At the rev-vdW-DF2 level, *CHCOH → *CHCO + *H over Cu(111) (remark: this method missed its lab check; a much lower path may exist) shows an activation energy (Ea) relative to the adsorbed reactant state of 1.32 eV and an energy of the activated complex relative to the reactant in the gas phase of -0.64 eV.

At the DD-PBE0 on HSE06 geometries level, the C–vacancy pair in Si (charge +1, spin 1/2, about C3v symmetry, nucleus: Si with 4 Si at 2.35 to 2.38 Å, 3.4 Å from the atom with the most spin, mean of 3 alike) (remark: sensitive to the k-mesh) shows a net unpaired spin inside the atomic Voronoi polyhedron of 0.045 electrons.

According to r²SCAN, Be on Al's site in α-Al2O3 in R-3c (charge +1, C1 but nearly C3 symmetry) has an interatomic distance d_Be–O from the defect Be, averaged over 3 adjacent O atoms of 1.590 Å and a total spin magnetic moment of 2 Bohr magnetons.

At the r²SCAN level, an O atom (bonded to 2 In and 1 Ga; 2.74 Å from the defect) at an O vacancy holding one H (charge -1; as H on metal; the missing O was bonded to 1 Ga and 2 Zn; nearest metals Zn at 1.6 Å, Ga at 1.6 Å, Zn at 2.2 Å, Zn at 2.6 Å and In at 3.3 Å) in a-In–Ga–Zn–O with cation ratio In:Ga:Zn = 2:1:1 (remark: such values missed their lab check; a learned potential made the glass; the structure isn't a minimum in HSE06; it may ionize in a larger cell; metals trap two of the electrons, and in HSE06 such forms are almost never as stable as charge +1) shows a ¹⁷O NMR quadrupolar coupling parameter C_Q of 6.17 MHz and an electric field gradient asymmetry parameter of 0.36.